Calculated properties

Within rev-vdW-DF2, an ordered monolayer of the aminosilane C16H21NSi (O-H* + R-SiMe2(NMe2) → O-SiMe2R* + HNMe2, R = biphenyl-4-yl) on (0001) face of 4H-SiC fully covered with OH, one on each surface Si atom (surface density 2.04 molecules per nm², 1 in each cell) (remark: not checked against measurements; on the hexagonally stacked one of this polytype's two terraces; the reference surface relaxed to a lower form) is found to have a reaction energy per molecule (from the uncoated surface and the gas, negative if favourable) of -0.69 eV and a reaction energy per area (from the uncoated surface and the gas, negative if favourable) of -1.4 eV/nm².
Within r²SCAN, an O atom (bonded to 1 In and 3 Zn; 2.90 Å from the defect) at an O vacancy (charge +2; the missing O was bonded to 1 In and 3 Zn; nearest metals Zn at 2.4 Å, In at 2.4 Å, Zn at 2.5 Å, Zn at 2.7 Å and Zn at 2.9 Å) in a-In-Zn-O (cation ratio In:Zn = 1:3) (remark: such values missed their lab check; a learned potential made the glass) is found to have a quadrupole coupling C_Q of ¹⁷O of 3.31 MHz and a field-gradient asymmetry η of 0.47.
Interstitial Ag in ZrSiO4 in I41/amd was studied in HSE06 (remark: a lower state may be missing; the carriers may be the host's own; this method missed its lab check on levels), where its zero phonon line (electron capture at charge +2) equals 5.19 eV, its relaxation energy (electron capture at charge +2) equals 1.18 eV, its mean phonon energy (electron capture at charge +2) equals 74 meV, its classical barrier to nonradiative capture (electron capture at charge +2) equals 3.39 eV, its emission peak if radiative (electron capture at charge +2) equals 4.00 eV and its emission width at 300 K (electron capture at charge +2) equals 0.74 eV.
gaseous Ga(NEt2) (name: (diethylamido)gallium) was studied in G0W0@ωB97X-D3(BJ)//ωB97X-D3(BJ) (remark: not checked against measurements), where its binding energy of occupied level 14 (counted from the highest, with levels of like energy grouped) equals 24.8 eV, its binding energy of occupied level 15 (counted from the highest, with levels of like energy grouped) equals 25.0 eV, its binding energy of occupied level 16 (counted from the highest, with levels of like energy grouped) equals 25.4 eV and its binding energy of occupied level 17 (counted from the highest, with levels of like energy grouped) equals 27.3 eV.
The Sc_Zr–H_i pair in monoclinic zirconium dioxide in P2_1/c, #14 (charge -1, spin 1/2, about C1 symmetry, nucleus: Zr with 7 O at 2.09 to 2.26 Å, 3.35 Å from the atom with the most spin) was studied in PBEsol on HSE06 geometries (remark: hardly checked against measurements for such a metal; this charge is never the stable one; the orbital term is left out, and may be large; the isotropic part lacks core polarization), where its axial ⁹¹Zr hyperfine coupling b (A∥ = a + 2b) equals -5.27 MHz.
The (10-10) surface of Mg in P63/mmc (16.5 Å slab, relaxed in the 1×1 cell, cut between atomic planes 1.83 Å apart, for the outermost Mg atom) was studied in r²SCAN, where its outward displacement from the bulk site equals -0.06 Å, its lateral displacement from the bulk site equals 0.00 Å and its shortest Mg-Mg distance equals 3.117 Å.
Within HSE06 on r2SCAN geometries, a Zn atom (neighbours O at 1.89, 1.95, 2.03 and 2.06 Å; nearest metal Zn at 2.67 Å; 4.77 Å from the defect) at an O vacancy holding one H (charge 0; as H on metal; the missing O was bonded to 2 In and 1 Zn; nearest metals Zn at 1.8 Å, In at 1.8 Å, In at 3.3 Å, Ga at 3.5 Å and In at 3.5 Å) in amorphous In-Ga-Zn oxide (In:Ga:Zn = 4:2:3) (remark: not checked against measurements; a learned potential made the glass; it may ionize in a larger cell; the isotropic part lacks core polarization; this form is never the stable one in HSE06) is found to have an isotropic ⁶⁷Zn hyperfine coupling of 1.0 MHz, a principal ⁶⁷Zn hyperfine value (smallest in size) of 1.4 MHz, a principal ⁶⁷Zn hyperfine value (middle in size) of -2.3 MHz and a principal ⁶⁷Zn hyperfine value (largest in size) of 3.9 MHz.
Within r2SCAN on HSE06 geometries, the N_O–N_O pair in rutile stannic oxide in P4_2/mnm, #136 (charge +1, spin 1/2, about C1 symmetry, nucleus: N with 1 N at 1.42 Å and 3 Sn at 2.14 to 2.23 Å, part of the defect, 1.42 Å from the atom with the most spin) (remark: this charge is never the stable one) is found to have a net spin on the atom (in its Voronoi cell) of 0.177 electrons.
SiH4* on TaSi2(10-12) (Si-terminated) with 15.7 F per nm² pre-adsorbed (simulation cell of 1.53 nm² in the surface plane) was studied in r2SCAN+rVV10//rev-vdW-DF2 (remark: the same calculation in rev-vdW-DF2 missed its lab check on clean surfaces; the surface itself rearranges; the layer rearranges into a lower form than its reference; an adsorbed state may be short-lived; it may split as it lands; the layer has a lower arrangement that the search missed; the search may have missed a lower arrangement of the layer; may include a further rebuilding of the surface; the clean surface was searched harder than the layer; it binds differently on the clean surface), where its change in adsorption energy from the clean surface (positive if weaker) equals 0.62 eV.
The reaction (O)2InMe* + H2O → (O)2In(OH)* + CH4 (co-reactant's ligand exchange; following O-H* + InMe3 → O-InMe2* + CH4 and then O-H* + O-InMe2* → (O)2InMe* + CH4; the grafted In is bonded to three O of the surface) on bixbyite In2O3(111) ALD starting surface with 3.4 bridging hydroxyls (OH) per nm² (1.78 nm² slab cell) was studied in transition-state theory on HSE06-D3(BJ)//r2SCAN+rVV10 (remark: r2SCAN+rVV10 missed its lab check on barriers; the barrier may be largely the molecule's release from another site), where its log10 of the rate of crossing the barrier in s⁻¹ (from the gas at 1 Torr, per free site, 200 °C) equals -8.5, its log10 of the rate of crossing the barrier in s⁻¹ (from the gas at 1 Torr, per free site, 300 °C) equals -6.6, its log10 of the rate of crossing the barrier in s⁻¹ (from the gas at 1 Torr, per free site, 400 °C) equals -5.2, its log10 of the rate constant of crossing the barrier in s⁻¹ (from the adsorbed state, 100 °C) equals -11.6, its log10 of the rate constant of crossing the barrier in s⁻¹ (from the adsorbed state, 200 °C) equals -6.3 and its log10 of the rate constant of crossing the barrier in s⁻¹ (from the adsorbed state, 300 °C) equals -2.8.
Within HSE06, interstitial H near the HfO2/GaN(0001) interface (interface 1: amorphous HfO2 on the (0001) Ga-terminated face of GaN, site 3.9 Å into the HfO2, bonded to 1 O at q = +1, to 3 Hf at q = -1) (remark: one site in one model; one charge is only metastable; the glass itself may hold the carrier; includes a wider rearrangement of the stack; its depth differs with its charge; this method missed its lab check) is found to have a transition level above valence band of GaN (+1/-1) of 3.77 eV, a transition level below conduction band of GaN (+1/-1) of -0.56 eV, a transition level above valence band of amorphous HfO2 (+1/-1) of 4.62 eV and a transition level below conduction band of amorphous HfO2 (+1/-1) of 0.93 eV.
the reaction Ir(CH2CHCHCH2)(Cp)* → Ir(CH2CHCCH2)(Cp)* + H* on Ir(111) precovered with 1.9 (Cp) per nm² (simulation cell of 1.61 nm² in the surface plane) was studied in r2SCAN+rVV10//rev-vdW-DF2 (remark: the same calculation in rev-vdW-DF2 missed its lab check on clean surfaces' barriers; the layer has a lower arrangement that the search missed; it binds differently on the clean surface), where its energy of the transition state less that on the clean surface, both relative to the gas equals 0.15 eV.
Within optB88-vdW on rev-vdW-DF2 geometries, an ordered monolayer of the thiol C12H26S (R-SH → RS* + ½ H2, R = dodecyl) on unfunctionalized TiC(100) (surface density 5.36 molecules per nm², 1 in each cell) (remark: this kind of calculation missed its lab check; such changes were mostly too negative; noisy by about 0.05 eV) is found to have a change in work function on coating of -2.09 eV.
The S_C–H_i pair in carbon (C) in Fd-3m, #227 (charge 0, spin 1/2, about Cs symmetry, nucleus: C with 4 C at 1.52 to 1.60 Å, 2.77 Å from the atom with the most spin) was studied in DD-PBE0 on HSE06 geometries, where its isotropic ¹³C hyperfine coupling a equals 19.6 MHz, its axial ¹³C hyperfine coupling b (A∥ = a + 2b) equals 1.26 MHz and its net spin on the atom (in its Voronoi cell) equals 0.010 electrons.
Within LAK on r2SCAN geometries, GaAlAs2 (P-4m2) with S on 6.25% of the As sites (1.4×10²¹ cm⁻³) (ordered alloy, periodic array of neutral dopants, at the undoped r2SCAN lattice, no spin-orbit coupling) (remark: not checked against measurements) is found to have a shift on doping of the lowest level into which the conduction band edge splits of -0.229 eV, a spectral weight of the lowest level into which the conduction band edge splits of 47 %, a shift on doping of the second-lowest level into which the conduction band edge splits of -0.069 eV and a spectral weight of the second-lowest level into which the conduction band edge splits of 49 %.
An O atom (bonded to 3 In and 1 Ga; 3.54 Å from the defect) at interstitial H (charge +1; as a hydroxyl; nearest metals In at 2.4 Å, In at 2.6 Å, In at 2.6 Å, In at 2.8 Å and In at 2.9 Å) in a-In-Ga-O (cation ratio In:Ga = 3:1) was studied in r²SCAN (remark: such values missed their lab check; a learned potential made the glass), where its quadrupole coupling C_Q of ¹⁷O equals -1.05 MHz and its field-gradient asymmetry η equals 0.38.
Within r2SCAN with HSE06 band edges, Se_O in YAG (yttrium aluminum garnet) (remark: a further charge may be stable; the carriers may be the host's own; a charge may not be stable) is found to have a highest stable charge of 6 e.
the reaction Co(cyclo[C(CHCH3)CHCHCHCH])(EtCp)* → Co(EtCp)* + cyclo[C(CHCH3)CHCHCHCH]* on Co(0001) was studied in optB88-vdW//rev-vdW-DF2 (remark: this method puts whole depositions too far uphill; an adsorbate's ring lies on the surface, and has nearly left its metal), where its reaction energy (each species adsorbed separately) equals -0.76 eV.
Within r²SCAN, a Zn atom (bonded to 4 O; 3.89 Å from the defect) at an O vacancy (charge 0; the missing O was bonded to 1 Ga and 3 Zn; nearest metals Zn at 1.4 Å, Ga at 1.7 Å, Zn at 2.5 Å, Zn at 2.7 Å and Zn at 2.8 Å) in a-Ga-Zn-O (cation ratio Ga:Zn = 1:2) (remark: such values missed their lab check; a learned potential made the glass) is found to have a quadrupole coupling C_Q of ⁶⁷Zn of -19.4 MHz and a field-gradient asymmetry η of 0.61.
Within r²SCAN, an O vacancy near the SiO2 interface on the polar faces of 4H-SiC (model 3) (interface 2, 4H-SiC (000-1) (C face)/amorphous SiO2, d = 4.4 Å into the SiO2, site bonded to 2 Si atoms) (remark: one site in one model; one charge is only metastable; the same calculation in HSE06 missed its lab check) is found to have a transition level above valence band of 4H-SiC (+2/0) of -0.87 eV and a transition level above valence band of 4H-SiC (+1/0) of -1.81 eV.
Within r²SCAN, an O atom (bonded to 2 In and 2 Zn; 3.24 Å from the defect) at an O vacancy holding one H (charge +1; as H on metal; the missing O was bonded to 2 In and 2 Zn; nearest metals In at 1.9 Å, Zn at 2.0 Å, Zn at 2.2 Å, In at 3.0 Å and Ga at 3.0 Å) in amorphous In-Ga-Zn-O (In:Ga:Zn = 1:1:4) (remark: such values missed their lab check; a learned potential made the glass) is found to have a quadrupole coupling C_Q of ¹⁷O of -2.36 MHz and a field-gradient asymmetry η of 0.17.
Within RPBE//rev-vdW-DF2, the reaction CH3NC(CH3)NCH* → CH3NC(CH3)N* + CH* on Al-terminated NiAl(100) is found to have an activation barrier from the adsorbed reactant of 0.67 eV.
Within r2SCAN+rVV10, the reaction GeH3C4H9(g) → GeH2C4H9* + H* (dissociative adsorption) at neighbouring atoms of two dimers in one row (bare Si and bare Si) on otherwise H-terminated Si(001)-(2×1) (2.36 nm² slab cell) (remark: the saddle may be that of another motion) is found to have a Ge-Si distance at the transition state (a bond that the reaction forms) of 3.42 Å, a H-Si distance at the transition state (a bond that the reaction forms) of 1.72 Å, a Ge-H distance at the transition state (a bond that the reaction breaks) of 1.72 Å and a lower bound on the transition state's imaginary frequency of 41 cm-1.
the AbA–BcB stacking of bilayer MoSSe with its S-Mo-Se sheets in S-to-S contact (under a normal load of 8 GPa, stacking sequence read from the bottom, uppercase = anion) was studied in rev-vdW-DF2 with spin-orbit coupling (remark: not checked against measurements), where its splitting of the top two valence bands at K equals 168 meV and its mean electrostatic potential at the upper layer's atoms minus the lower's equals -154.3 mV.
Within rev-vdW-DF2, the reaction Al(N(CH3)2)(Cp)* → Al(Cp)* + N(CH3)2* on Al-terminated D023-ZrAl3(110) (remark: this method puts whole depositions too far uphill) is found to have a reaction energy (each species adsorbed separately) of -0.12 eV.
Li on Al's site next to Mg on Al's site in wurtzite AlN in P63mc (charge -1, spin 1, about Cs symmetry, nucleus: N with 3 Al at 1.82 to 1.85 Å and 1 Li at 1.92 Å, 3.23 Å from the atom with the most spin, mean of 2 alike) was studied in r2SCAN on HSE06 geometries, where its quadrupole coupling eQVzz/h of ¹⁴N equals -0.50 MHz and its net spin on the atom (in its Voronoi cell) equals 0.087 electrons.
antipolar Pbca-Hf0.5Zr0.5O2 with 3.12% of the host cations replaced by calcium and 6.25% by tantalum (fully relaxed Zr15Hf14Ta2CaO64 supercell, one special quasi-random structure) was studied in PBEsol (remark: not checked against measurements), where its computed band gap (counting any defect levels) equals 3.66 eV.
Within r2SCAN+rVV10, the reaction La-O + H2 → La-H + H-O of one molecule with one La-O bond in amorphous-phase La2O3 (at one 2.39 Å bond selected for low transition-state and product energies, attacked La coordinated by 6 O, leaving O by 3 La, La–O–La angles of 105° and 106° to the breaking bond) (remark: a learned potential made the glass) is found to have a computed gap of the cell at Γ (before the molecule comes) of 3.77 eV and a computed gap of the cell at Γ (with the molecule beside it, before it reacts) of 3.82 eV.
the gas-phase formation of SiHF2CH3 and CH4 from SiHF(CH3)2 and HF by protonolysis was studied in ωB97X-D3(BJ), where its reaction entropy at 298 K and 1 bar equals -4.6 J/(mol K) and its zero-point contribution to the reaction enthalpy equals 4.5 kJ/mol.
Within r2SCAN+rVV10, a free-standing (010) slab of polar orthorhombic (Pca21) Hf0.5Zr0.5O2 with 6 cation layers (polar axis c, Hf and Zr in alternate planes, 2×1 cell, bare, doped with 1 La for Hf and 1 interstitial H per 53 Å² cell, dopants in the middle layers) (remark: not checked against measurements; the doped film is only metastable; includes a lasting rearrangement of the host; the k-mesh can miss a band edge) is found to have an ionisation energy (face with the higher vacuum level) of 8.17 eV, an ionisation energy (face with the lower vacuum level) of 7.74 eV, an electron affinity (face with the higher vacuum level) of 4.37 eV, an electron affinity (face with the lower vacuum level) of 3.94 eV and a computed band gap (counting any surface states) of 3.80 eV.
The band of the bend of OH bonded to Si (mixed with the rock of CH3 bonded to N; antisymmetric N-C stretch of CH3 bonded to N; the higher in wavenumber of 2 such; one mode per cell) at the reacting site before the step O-H* + O-SiMe2(NMe2)* → (O)2SiMe2* + HNMe2 (earlier: SiMe2(NMe2)2 binds at O-H and loses NMe2 as HNMe2) on a-SiO2 (4.1 OH/nm²) (lateral cell size 1.5 nm²) was studied in r2SCAN+rVV10 (remark: such values missed their lab check in r2SCAN+rVV10; one small patch, and a learned potential made the glass), where its harmonic wavenumber equals 1143 cm-1.
Within binary-encounter-Bethe (BEB) theory on G0W0 levels//ωB97X-D3(BJ), gaseous GeMe(OMe) (name: methoxo(methyl)germanium) (remark: not checked against measurements) is found to have an electron-impact ionization rate coefficient (Maxwellian electrons, kT = 2 eV) of 4.4e-16 m³/s, an electron-impact ionization rate coefficient (Maxwellian electrons, kT = 3 eV) of 3.1e-15 m³/s, an electron-impact ionization rate coefficient (Maxwellian electrons, kT = 5 eV) of 1.8e-14 m³/s and an electron-impact ionization rate coefficient (Maxwellian electrons, kT = 10 eV) of 8.7e-14 m³/s.